First-principles data

F* on Si-terminated CoSi2(111) (* = surface-bound atom) was studied in rev-vdW-DF2, where its shortest interfacial F–Si bond, adsorbate F to surface Si equals 1.63 Å. Within r²SCAN+rVV10, an adsorbed F atom on Si(100)-2×1 with each dimer capped by one OH and one H and all OH groups along one side of the row (coverage of 0.85 nm⁻²) (remark: a bond of the surface opens) is found to have a closest bonding distance of adsorbate F to surface Si of 1.62 Å. Within r²SCAN+rVV10, atomic F adsorbed on α-cristobalite SiO2(101) with 4.9 NH2 per nm² (coverage of 0.61 nm⁻²) (remark: the surface is metastable, as it has a lower form; at best metastable, as a reacted form is lower in r2SCAN+rVV10) is found to have a closest bonding distance of adsorbate F to surface Si of 1.65 Å. MoF6 on Si-terminated hexagonal MoSi2(10-11) was studied in rev-vdW-DF2 (remark: the surface itself rearranges), where its shortest interfacial F–Si bond, adsorbate F to surface Si equals 1.72 Å, its shortest interfacial F–Mo bond, adsorbate F to surface Mo equals 2.25 Å and its maximum Mo-F bond length within the adsorbate equals 2.23 Å. Within rev-vdW-DF2, atomic F adsorbed on bare NiSi(010), in the setting Pnma, whose b is the shortest axis (coverage 0.89 per nm²) (remark: may include a relaxation of the slab itself; the thin slab distorts; the surface is metastable, as it has a lower form) is found to have a closest bonding distance of adsorbate F to surface Si of 1.63 Å.